Calculated properties

compound	symmetry	functional	magnetic moment [μB per atom]
rhombohedral F4 La2 Se1	R$\bar{3}$m, No. 166	DFT (r2SCAN)	0.00
hexagonal B2 Mg2 Pd1	P6$_{3}$/mmc, No. 194	DFT (r2SCAN)	0.00